DFT results

ordered Si$_{0.5}$Ge$_{0.25}$Sn$_{0.25}$ in P$\bar{3}$m1, P replacing Ge (P$_{\mathrm{Ge}}$), 1 in 8
functional: r2SCAN
substitution energy: 0.55 eV

AuPd$_{2}$Sc$_{5}$ in I4/mcm, neutral Pd on the Sc site (Pd$_{\mathrm{Sc}}$) (12-fold site), 32-atom cell, from the pure elements
functional: PBEsol
formation energy: -0.31 eV